Simulation summary

compound  case  method  remark  nearest-neighbor distance from the molecule's N to surface W [angstrom]  maximum adsorption-induced Si–N bond stretching in the molecule [%]  net QTAIM (Bader) charge of the adsorbed species [e]
bare W(110)  tris(dimethylamino)(methyl)silane adsorbed, 1.13 nm² cell  r²SCAN+rVV10  -  2.30  8  -0.33
amorphous WO3 with 4.1 OH per nm² (a model of tungsten's native oxide)  bis(dimethylamino)dimethylsilane adsorbed, 1.46 nm² cell  r²SCAN+rVV10  one patch of a glass that a learned potential made  2.34  5  0.31